DFT results

HSE06 hybrid DFT gives a (001) film of SnO2 (about 8 Å thick) a VBM depth below vacuum of 7.68 eV.

PBE+D3(BJ) gives a sheet of monoclinic As2Te3 (space group C2/m) (N = 2 layers) a VBM depth below vacuum of 4.72 eV.

DFT (PBEsol) gives the (100) surface of Zn5S4Se (space group Imm2) (5.7 Å film) a VBM depth below vacuum of 5.92 eV.

DFT-LDA predicts that a sheet of trigonal HfSSe (space group P-3m1) (N = 2 layers) has a VBM depth below vacuum of 5.81 eV.

HSE06@PBE predicts that the (11-20) surface of Mg4SSe3 (space group P-6m2) (11.1 Å film) has a VBM depth below vacuum of 5.94 eV.

HSE06@PBE predicts that the (010) face of monoclinic Ge2SiN4 (space group P2_1/m) (7.6 Å thick layer) has a VBM depth below vacuum of 6.73 eV.

AM05 predicts that the (11-20) face of rhombohedral ordered GaAs0.8Sb0.2 (space group R3m) (4.1 Å thick layer) has a VBM depth below vacuum of 5.03 eV.

DFT (PBEsol) gives the (11-20) face of rhombohedral RbAsF6 (space group R-3) (3.8 Å thick layer) a VBM depth below vacuum of 9.20 eV.